Simulation summary

Crystal & Space group & lab value & Theory & Result \\
\hline
tetragonal Hg$_2$ZrMg & P4/mmm & - & r²SCAN & cell volume per atom 20.6 Å³/atom \\
tetragonal AuV$_2$TaN & P4/mmm & - & r²SCAN & ε″ (interband, 3 eV) 15; ε″ (interband, 5 eV) 7.2 \\
BaY2AgAu2In3 & Amm2 & - & r²SCAN & ε″ (interband, 3 eV) 13; ε″ (interband, 5 eV) 4.4 \\
orthorhombic AuYOSe & Cmme & - & r²SCAN & ΔE(VB1–VB2) 0.88 eV \\
rock-salt CsCl & Fm-3m & CsCl (Pm-3m): formation enthalpy -442.8 kJ/mol (298 K) & r2SCAN+rVV10 & formation energy per atom -2.30 eV/atom \\
tetragonal Sn$_4$Zn$_3$MgCa$_2$ & P$\bar{4}$m2 & - & r²SCAN & DOS at E$_F$ with SOC 0.20 per eV per atom \\
tavorite LiMnPO$_4$F & - & - & r2SCAN+U & electron effective mass 3.30 m₀ \\
MoCrCoIr & Pmmm & - & r²SCAN & free-carrier plasma energy without interband screening 5.60 eV; lowest bare plasma energy over all polarisations 4.79 eV; percentage of solar radiation absorbed by an opaque slab 34 %; daylight transmission at 10 nm thickness 9 %; spectral width of the hyperbolic regime 0.00 eV; average interband dielectric loss factor ε″ over the 800–2500 nm band 43 \\
La2NiRh3Ga4 & P-4m2 & - & r²SCAN & local magnetic moment on Ni 0.19 μB \\
monoclinic Tl$_3$BSeS$_2$ & P2$_1$/m & - & r2SCAN+rVV10 & EFG V$_{zz}$ (S) 5.77 ×10²¹ V/m²; η$_Q$(S) 0.66; magnitude of the S quadrupole coupling constant 9.69 MHz; maximum sulfur nuclear quadrupole resonance (NQR) frequency 5.19 MHz \\
monoclinic iron(IV) fluoride & P2$_1$/c & - & r2SCAN+U+rVV10 & cell volume per atom 11.8 Å³/atom \\
rhombohedral Sn$_4$SrSe$_8$ & R$\bar{3}$m & - & r2SCAN+rVV10 & Sn 5s orbital occupancy per atom 1.4; barycentre of the filled part of the Sn 5s band referenced to the Fermi energy -7.69 eV; Sn 5p orbital occupancy per atom 2.0; Se 4p orbital occupancy per atom 4.6; barycentre of the filled part of the Se 4p band referenced to the Fermi energy -3.12 eV \\